First-principles data

SrSnO3/KTaO3, pseudomorphic on BaTiO3(001) by a dielectric-dependent hybrid+SOC => VBO (SrSnO3 relative to KTaO3) -0.425 eV, theoretical band gap Eg of SrSnO3 4.50 eV, theoretical band gap Eg of KTaO3 3.77 eV
β-(In0.25Ga0.75)2O3/β-(In0.125Ga0.875)2O3, pseudomorphic on β-(In0.125Ga0.875)2O3(010) by a dielectric-dependent hybrid+SOC (remark: this method failed a lab check: barrier for holes) => VBO (β-(In0.25Ga0.75)2O3 relative to β-(In0.125Ga0.875)2O3) 0.0683 eV
BaTiO3/K0.5Na0.5NbO3, pseudomorphic on SrTiO3(001) by a dielectric-dependent hybrid+SOC => VBO (BaTiO3 relative to K0.5Na0.5NbO3) 0.334 eV, theoretical band gap Eg of BaTiO3 3.20 eV, theoretical band gap Eg of K0.5Na0.5NbO3 3.11 eV
PbHf0.25Ti0.75O3/Y0.5Bi0.5ScO3, pseudomorphic on SrTiO3(001) by a dielectric-dependent hybrid+SOC => VBO (PbHf0.25Ti0.75O3 relative to Y0.5Bi0.5ScO3) 0.000235 eV, theoretical band gap Eg of PbHf0.25Ti0.75O3 2.45 eV, theoretical band gap Eg of Y0.5Bi0.5ScO3 4.16 eV
SrHf0.75Ti0.25O3/Ba0.5Pb0.5ZrO3, pseudomorphic on Ba0.5Sr0.5Zr0.75Sn0.25O3(001) by a dielectric-dependent hybrid+SOC => VBO (SrHf0.75Ti0.25O3 relative to Ba0.5Pb0.5ZrO3) -0.723 eV, theoretical band gap Eg of SrHf0.75Ti0.25O3 4.72 eV, theoretical band gap Eg of Ba0.5Pb0.5ZrO3 4.31 eV
β-(In0.125Ga0.875)2O3/β-Al0.5In0.25Ga1.25O3, pseudomorphic on β-(In0.125Ga0.875)2O3(−201) by a dielectric-dependent hybrid+SOC (remark: this method failed a lab check: barrier for holes) => VBO (β-(In0.125Ga0.875)2O3 relative to β-Al0.5In0.25Ga1.25O3) -0.0599 eV
Ba0.5Sr0.5TiO3/Ba0.5Ca0.5TiO3, pseudomorphic on Ba0.5Ca0.5TiO3(001) by a dielectric-dependent hybrid+SOC => VBO (Ba0.5Sr0.5TiO3 relative to Ba0.5Ca0.5TiO3) 0.0697 eV, theoretical band gap Eg of Ba0.5Sr0.5TiO3 3.30 eV, theoretical band gap Eg of Ba0.5Ca0.5TiO3 3.39 eV
NaTaO3/AgSbO3, pseudomorphic on SrTiO3(001) by a dielectric-dependent hybrid+SOC => VBO (NaTaO3 relative to AgSbO3) -0.993 eV, theoretical band gap Eg of NaTaO3 4.45 eV, theoretical band gap Eg of AgSbO3 0.999 eV
In0.125Al0.625Ga0.25N/InGaN (25% In), pseudomorphic on GaN(0001) by HSE06+SOC (remark: this method failed a lab check: barrier for holes) => VBO (In0.125Al0.625Ga0.25N relative to In0.25Ga0.75N) -0.517 eV
β-Al0.75Ga1.25O3/β-Al1.5Ga0.5O3 on β-Al1.5Ga0.5O3(−201) by a dielectric-dependent hybrid+SOC (remark: this method failed a lab check: barrier for holes) => VBO (β-Al0.75Ga1.25O3 relative to β-Al1.5Ga0.5O3) 0.248 eV
InP/MgS0.5Se0.1875Te0.3125, pseudomorphic on InP(110) by HSE06+SOC => VBO (InP relative to MgS0.5Se0.1875Te0.3125) 0.823 eV, theoretical band gap Eg of InP 1.38 eV, theoretical band gap Eg of MgS0.5Se0.1875Te0.3125 3.06 eV
LaAl0.5Y0.5O3/Ba0.5Ca0.5Zr0.25Hf0.75O3, pseudomorphic on SrZr0.75Sn0.25O3(001) by a dielectric-dependent hybrid+SOC => VBO (LaAl0.5Y0.5O3 relative to Ba0.5Ca0.5Zr0.25Hf0.75O3) 0.599 eV, theoretical band gap Eg of LaAl0.5Y0.5O3 6.58 eV, theoretical band gap Eg of Ba0.5Ca0.5Zr0.25Hf0.75O3 5.91 eV
β-Al0.5Ga1.5O3/β-Al0.75In0.25GaO3 on β-Al0.5Ga1.5O3(010) by a dielectric-dependent hybrid+SOC (remark: this method failed a lab check: barrier for holes) => VBO (β-Al0.5Ga1.5O3 relative to β-Al0.75In0.25GaO3) 0.00410 eV
PbHfO3/Sr0.5Pb0.5HfO3, pseudomorphic on PbHfO3(001) by a dielectric-dependent hybrid+SOC => VBO (PbHfO3 relative to Sr0.5Pb0.5HfO3) -0.0252 eV, theoretical band gap Eg of PbHfO3 3.48 eV, theoretical band gap Eg of Sr0.5Pb0.5HfO3 4.30 eV
SrGeO3/Na0.5Ag0.5TaO3 on SrGeO3(001) by a dielectric-dependent hybrid+SOC => VBO (SrGeO3 relative to Na0.5Ag0.5TaO3) -0.703 eV, theoretical band gap Eg of SrGeO3 2.57 eV, theoretical band gap Eg of Na0.5Ag0.5TaO3 3.15 eV
SrZrO3/KNbO3, pseudomorphic on PrScO3(001) by a dielectric-dependent hybrid+SOC => VBO (SrZrO3 relative to KNbO3) -0.573 eV, theoretical band gap Eg of SrZrO3 5.88 eV, theoretical band gap Eg of KNbO3 2.82 eV